Computed values

α-MoO3 (Pnma), +2.4% biaxial strain in the (010) plane, other dimensions held; rev-vdW-DF2; strain energy 3.644 meV atom⁻¹; mean in-plane normal stress in the tension-positive convention 2.132 GPa